- CH2CH adsorbed on Ru(10-11): rev-vdW-DF2 total net Bader charge summed over the adsorbate atoms -0.44 e, change in work function due to adsorption of one adsorbate per 0.93 nm² -0.36 eV, maximum harmonic vibrational wavenumber of the adsorbate 3064 1/cm
- amorphous SiO2 with 4.1 Si-CH3 per nm², etch step (*O)3Si(CH3) + HF(g) + HF(g) → (*O)3SiF + CH4(g) + HF(g) (HF replacing CH3, with a second HF as the proton's relay), at the Si that starts bonded to O at 1.62, O at 1.64, O at 1.67 and C at 1.85 Å, whose 1.85 Å bond breaks, 1.45 nm² cell: r2SCAN+rVV10 (remark: one patch of a glass that a learned potential made; one site of one small amorphous model) Si-F distance at the transition state (a bond that the reaction forms) 1.94 Å, F-H distance at the transition state (a bond that the reaction forms) 1.14 Å, C-H distance at the transition state (a bond that the reaction forms) 1.32 Å, F-H distance at the transition state (a bond that the reaction breaks, shorter of two) 1.15 Å, F-H distance at the transition state (a bond that the reaction breaks, longer of two) 1.23 Å, silicon–carbon separation in the transition state for the bond that breaks 2.08 Å
- monoclinic hafnium oxide (space group P21/c), titanium interstitial (Ti_i), charge -1, spin 1/2, about C1 symmetry, nucleus: Hf with 7 O at 2.03 to 2.27 Å, 5.09 Å from the atom with the most spin: DD-PBE0 on HSE06 geometries (remark: hardly checked against measurements for such a metal; the orbital term is left out, and may be large; the isotropic part lacks core polarization) Hf-177 isotropic HFCC 8.65 MHz, axial part (A∥ − A_iso)/2 of the ¹⁷⁷Hf hyperfine tensor -0.23 MHz
- one Ag atom on a substrate-free 1H-WSe2 single layer with an isolated Se vacancy in the upper atomic plane of Se: r2SCAN+rVV10 (remark: not checked against measurements) crossing barrier from the upper face to the lower face, with the landed adatom as initial state 5.61 eV, Ea for penetration of the sheet from below, from the landing site 3.89 eV